{"compound": "galena (PbS)", "space_group": "Fm-3m", "method": "hybrid DFT (HSE06)", "valence band complexity factor Nv*K* from HSE06": 3.6, "HSE06 hole effective mass along the lightest direction [m₀]": 0.10, "HSE06-calculated hole mass mh along the highest-mass direction [m₀]": 0.10, "minimum same-k energy spacing between the topmost valence band and the next near the valence band maximum in HSE06 [eV]": 2.05, "assured hole Fermi surface complexity factor (HSE06)": 3.6, "assured hole DOS mass mdh calculated with the HSE06 hybrid functional [m₀]": 0.24}
{"compound": "monoclinic ordered ZnSnSb1.5P0.5", "space_group": "C2", "method": "hybrid DFT (HSE06)", "valence band complexity factor Nv*K* from HSE06": 1.2, "HSE06 hole effective mass along the lightest direction [m₀]": 0.10, "HSE06-calculated hole mass mh along the highest-mass direction [m₀]": 0.83, "minimum same-k energy spacing between the topmost valence band and the next near the valence band maximum in HSE06 [eV]": 0.11, "assured hole Fermi surface complexity factor (HSE06)": 1.2, "assured hole DOS mass mdh calculated with the HSE06 hybrid functional [m₀]": 0.21}
{"compound": "orthorhombic Cu1 In1 S1 Te1", "space_group": "I212121", "method": "hybrid DFT (HSE06)", "valence band complexity factor Nv*K* from HSE06": 0.8, "HSE06 hole effective mass along the lightest direction [m₀]": 0.26, "HSE06-calculated hole mass mh along the highest-mass direction [m₀]": 0.78, "minimum same-k energy spacing between the topmost valence band and the next near the valence band maximum in HSE06 [eV]": 0.12, "assured hole Fermi surface complexity factor (HSE06)": 0.8, "assured hole DOS mass mdh calculated with the HSE06 hybrid functional [m₀]": 0.35}
{"compound": "α-BaZn2As2", "method": "hybrid DFT (HSE06)", "valence band complexity factor Nv*K* from HSE06": 1.0, "HSE06 hole effective mass along the lightest direction [m₀]": 0.18, "HSE06-calculated hole mass mh along the highest-mass direction [m₀]": 0.75, "minimum same-k energy spacing between the topmost valence band and the next near the valence band maximum in HSE06 [eV]": 0.14, "assured hole Fermi surface complexity factor (HSE06)": 1.0, "assured hole DOS mass mdh calculated with the HSE06 hybrid functional [m₀]": 0.36}
{"compound": "defect chalcopyrite ZnGa2Te4", "space_group": "I-4", "method": "hybrid DFT (HSE06)", "valence band complexity factor Nv*K* from HSE06": 1.1, "HSE06 hole effective mass along the lightest direction [m₀]": 0.52, "HSE06-calculated hole mass mh along the highest-mass direction [m₀]": 0.53, "minimum same-k energy spacing between the topmost valence band and the next near the valence band maximum in HSE06 [eV]": 0.03, "assured hole Fermi surface complexity factor (HSE06)": 1.1, "assured hole DOS mass mdh calculated with the HSE06 hybrid functional [m₀]": 0.57}
{"compound": "rocksaline MgMoN2", "method": "hybrid DFT (HSE06)", "valence band complexity factor Nv*K* from HSE06": 1.2, "HSE06 hole effective mass along the lightest direction [m₀]": 0.33, "HSE06-calculated hole mass mh along the highest-mass direction [m₀]": 1.01, "minimum same-k energy spacing between the topmost valence band and the next near the valence band maximum in HSE06 [eV]": 0.77, "assured hole Fermi surface complexity factor (HSE06)": 1.2, "assured hole DOS mass mdh calculated with the HSE06 hybrid functional [m₀]": 0.47}
{"compound": "rhombohedral Ag3 Bi1 Te3", "space_group": "R-3", "method": "hybrid DFT (HSE06)", "valence band complexity factor Nv*K* from HSE06": 6.7, "HSE06 hole effective mass along the lightest direction [m₀]": 0.52, "HSE06-calculated hole mass mh along the highest-mass direction [m₀]": 0.80, "minimum same-k energy spacing between the topmost valence band and the next near the valence band maximum in HSE06 [eV]": 0.08, "assured hole Fermi surface complexity factor (HSE06)": 1.3, "assured hole DOS mass mdh calculated with the HSE06 hybrid functional [m₀]": 0.48}
{"compound": "hexagonal P3 Sm1 Zn3", "space_group": "P63/mmc", "method": "hybrid DFT (HSE06)", "remark": "without spin-orbit coupling", "valence band complexity factor Nv*K* from HSE06": 2.1, "HSE06 hole effective mass along the lightest direction [m₀]": 0.36, "HSE06-calculated hole mass mh along the highest-mass direction [m₀]": 0.67, "minimum same-k energy spacing between the topmost valence band and the next near the valence band maximum in HSE06 [eV]": 0.00, "assured hole Fermi surface complexity factor (HSE06)": 2.1, "assured hole DOS mass mdh calculated with the HSE06 hybrid functional [m₀]": 0.69}